Simulation summary

[r²SCAN] V2Ni3Pt [Pmm2]: number of electrons in occupied 3d states per V atom = 3.9, occupied V 3d band center relative to the Fermi level = -2.20 eV, number of electrons in occupied 3d states per Ni atom = 8.8, occupied Ni 3d band center relative to the Fermi level = -2.11 eV, number of electrons in occupied 5d states per Pt atom = 8.9, occupied Pt 5d band center relative to the Fermi level = -4.33 eV
[r²SCAN] ZnHg₂K₃F₉ [P3̄m1, #164]: r2SCAN Eg w/o SOC = 1.78 eV